{"compound": "Nb3Si8Ti", "space_group": "Cm", "method": "LAK", "remark": "doubtful: it includes the strain energy of another functional's geometry", "alloy formation enthalpy from the Cmcm parent compounds NbSi2 and TiSi2 [meV/atom]": 5.701}